Computed values

1. Mg3Nb6O11 (No. 164): r²SCAN net magnetization 0.00 μB per atom
2. lead selenide (No. 63): GGA-PBE net magnetization 0.00 μB per atom
3. LaAcNiO4 (I4mm): r2SCAN+U+rVV10 net magnetization 0.00 μB per atom
4. K3TlAc4Se8 (No. 12): r2SCAN+rVV10 net magnetization 0.00 μB per atom
5. Ta3Co2Si2P (No. 63): r²SCAN net magnetization 0.00 μB per atom
6. CsAc5Bi4S2 (No. 164): optB86b-vdW net magnetization 0.00 μB per atom
7. LaUO4 (R-3m): GGA-PBE net magnetization 0.17 μB per atom
8. Eu2SnS4 (No. 40): GGA-PBE net magnetization 2.00 μB per atom
9. Li2PdF6 (Pnnm): r2SCAN+rVV10 net magnetization 0.00 μB per atom
10. α-calcium fluoride: r2SCAN0 net magnetization 0.00 μB per atom
11. MgCr2Se4 (No. 227): r²SCAN net magnetization 0.86 μB per atom
12. BeBrF (No. 36): HSE net magnetization 0.00 μB per atom
13. TmBiO3 (R-3): r²SCAN (remark: 4f moments left out) net magnetization 0.00 μB per atom
14. Rb2TiVF6 (No. 12): r2SCAN+U (remark: the magnetic order is undecided) net magnetization 0.10 μB per atom
15. Li7ZrN2 (No. 164): r²SCAN net magnetization 0.00 μB per atom
16. SrFeBO4 (No. 173): r2SCAN+U net magnetization 0.00 μB per atom